DFT results

Within HSE06, a regular Ge-Ge bond near the interface of GeO2 on Ge(001) (model 2) (0.0 Å into the Ge from interface 1, total charge +1, reaction: Ge-H-Ge → Ge-Ge + H on a nearby anion) (remark: one path at one site in one model; the products have a lower arrangement; not checked against measurements) is found to have a reverse reaction barrier of 2.19 eV and a ΔE_rxn of -0.82 eV. Within ωB97M-V//r²SCAN+rVV10, the ligand transfer F* + Si(CH3)4 → CH3* + SiF(CH3)3, which hands CH3 to a top Pb atom (originally bonded to 7 F) on (111) face of β-PbF2 (1.35 nm² cell) (remark: r2SCAN+rVV10 missed its lab check on barriers; a lower path may exist; a surface atom is also pulled from its site; may include a rearrangement of the surface) is found to have an ETS − E_products(ads) of 1.20 eV.